Computed values

- baddeleyite-type hafnium oxide, W_Hf–La_Hf, charge -2, spin 3/2, about C1 symmetry, nucleus: O with 3 Hf at 2.03 to 2.13 Å, 2.86 Å from the atom with the most spin: r²SCAN on HSE06 geometries ¹⁷O quadrupole coupling constant 2.29 MHz, Voronoi spin population of the atom 0.039 electrons
- monoclinic zirconia (P2₁/c), Mn_Zr, charge 0, spin 3/2, about C1 symmetry, nucleus: O with 1 Mn at 1.85 Å and 2 Zr at 2.10 Å, 1.85 Å from the atom with the most spin: r²SCAN on HSE06 geometries ¹⁷O quadrupole coupling constant -4.84 MHz, Voronoi spin population of the atom -0.008 electrons
- corundum (alumina), Si_Al–Ca_Al, charge +2, spin 1, about C1 symmetry, nucleus: O with 3 Al at 1.86 to 1.94 Å, 1 O at 2.13 Å and 1 Ca at 2.14 Å, 5.82 Å from the atom with the most spin: r²SCAN on HSE06 geometries ¹⁷O quadrupole coupling constant -6.00 MHz, Voronoi spin population of the atom 0.406 electrons
- MgO (magnesium oxide), V_O–N_O, charge 0, spin 1/2, about C2v symmetry, nucleus: O with 6 Mg at 2.08 to 2.14 Å, 2.08 Å from the atom with the most spin, mean of 2 alike: r²SCAN on HSE06 geometries ¹⁷O quadrupole coupling constant -0.60 MHz, Voronoi spin population of the atom 0.020 electrons
- ZnO (zinc oxide), Mg_Zn–Cu_Zn, charge +1, spin 1, about C1 symmetry, nucleus: O with 1 Cu at 1.89 Å, 1 Mg at 1.97 Å and 2 Zn at 2.03 to 2.04 Å, 1.89 Å from the atom with the most spin: DD-PBE0 on HSE06 geometries (remark: the sign means little, as η is near 1) ¹⁷O quadrupole coupling constant 3.20 MHz
- alpha-quartz silica, Tc_Si, charge +1, spin 1, about C2 symmetry, nucleus: O with 1 Si at 1.67 Å and 1 Tc at 1.80 Å, 1.8 Å from the atom with the most spin, mean of 2 alike: r²SCAN on HSE06 geometries ¹⁷O quadrupole coupling constant -5.25 MHz, Voronoi spin population of the atom 0.158 electrons
- hafnon (hafnium silicate), Hᵢ–La_Hf, charge +2, spin 1, about C1 symmetry, nucleus: O with 1 Si at 1.65 Å and 1 Hf at 2.09 Å, with the most spin: r²SCAN on HSE06 geometries (remark: the defect's images may have set the spin's place) ¹⁷O quadrupole coupling constant -7.80 MHz, Voronoi spin population of the atom 0.496 electrons
- ordered Hf₀.₅Zr₀.₅O₂ (Pc), V_O–W_Hf, polar orthorhombic phase, Hf and Zr in alternate (001) planes, charge 0, spin 1, on the O site with 2 Hf and 2 Zr at a mean 2.19 Å, about C1 symmetry, nucleus: O with 1 W at 2.07 Å, 1 Hf at 2.12 Å and 1 Zr at 2.12 Å, 2.07 Å from the atom with the most spin: r²SCAN on HSE06 geometries ¹⁷O quadrupole coupling constant 2.45 MHz, Voronoi spin population of the atom 0.074 electrons
- ZrSiO₄ (zirconium silicate) (I4₁/amd), V_O–La_Zr, charge -2, spin 1/2, about Cs symmetry, nucleus: O with 1 Si at 1.61 Å, 1 Zr at 2.08 Å and 1 La at 2.60 Å, 4.67 Å from the atom with the most spin: r²SCAN on HSE06 geometries ¹⁷O quadrupole coupling constant -3.21 MHz, Voronoi spin population of the atom 0.005 electrons
- tetragonal germanium dioxide, Mn_Ge, charge 0, spin 3/2, about D2h symmetry, nucleus: O with 3 Ge at 1.88 to 1.91 Å, 3.93 Å from the atom with the most spin, mean of 8 alike: r²SCAN on HSE06 geometries ¹⁷O quadrupole coupling constant 7.84 MHz, Voronoi spin population of the atom 0.002 electrons
- tetragonal SrTiO3 (I4/mcm), F on O's site next to Mg on Ti's site, charge 0, spin 1/2, on the O site with 4 Sr and 2 Ti at a mean 2.49 Å, about C1 symmetry, nucleus: O with 1 Ti at 1.84 Å, 1 Mg at 2.01 Å and 4 Sr at 2.72 to 2.85 Å, 2.78 Å from the atom with the most spin: r²SCAN on HSE06 geometries (remark: this charge is never the stable one; some of the distortion may be the host's own) ¹⁷O quadrupole coupling constant -1.31 MHz, Voronoi spin population of the atom 0.064 electrons
- cubic yttrium oxide, V_O–F_O, charge 0, spin 1/2, about C1 symmetry, nucleus: O with 4 Y at 2.21 to 2.29 Å, 4.4 Å from the atom with the most spin: PBEsol on HSE06 geometries (remark: the sign means little, as η is near 1) ¹⁷O quadrupole coupling constant 1.06 MHz
- rutile TiO2 (P42/mnm), Ir on Ti's site, charge +2, spin 3/2, about D2h symmetry, nucleus: O with 3 Ti at 1.93 to 2.00 Å, 3.5 Å from the atom with the most spin, mean of 4 alike: r²SCAN on HSE06 geometries (remark: the sign means little, as η is near 1) ¹⁷O quadrupole coupling constant 1.16 MHz
- β-gallium oxide (C2/m), Cd_Ga, charge 0, spin 1/2, on the Ga site with 6 O at a mean 2.00 Å, about C1 symmetry, nucleus: O with 3 Ga at 1.86 to 2.07 Å and 1 Cd at 2.21 Å, 4.35 Å from the atom with the most spin: r²SCAN on HSE06 geometries ¹⁷O quadrupole coupling constant -2.12 MHz, Voronoi spin population of the atom 0.141 electrons
- rutile SnO2 (P42/mnm), Y on Sn's site, charge +1, spin 1, about C2v symmetry, nucleus: O with 2 Sn at 2.04 Å and 1 Y at 2.18 Å, 3.01 Å from the atom with the most spin, mean of 2 alike: PBEsol on HSE06 geometries (remark: not a gapped ground state in this method; the sign means little, as η is near 1) ¹⁷O quadrupole coupling constant 4.30 MHz